[PW6B95-D3(BJ)//ωB97X-D3(BJ)] gas-phase ligand-exchange reaction Nb(N(CH3)2)5 + BH3 → NbH(N(CH3)2)4 + BH2N(CH3)2 (remark: not checked against measurements): reaction enthalpy at 298 K = -105.9 kJ/mol
[r²SCAN-D4//ωB97X-D3(BJ)] gas-phase reaction WF6 + Si(OH)3(Si(OH)3) → W(Si(OH)3)F5 + SiF(OH)3, second reactant: a molecular model of an oxygen vacancy, which is an Si-Si bond; surface modeled: silica (remark: not checked against measurements): reaction enthalpy at 298 K = -11.3 kJ/mol